## Mg2Pd8Pt3 (space group P-1)
DFT-r2SCAN results
n(Pd 4d) per atom summed over filled states: 9.4
Pd 4d-band center vs. EF (occupied states): -2.56 eV
n(Pt 5d) per atom summed over filled states: 9.1
Pt 5d-band center vs. EF (occupied states): -3.05 eV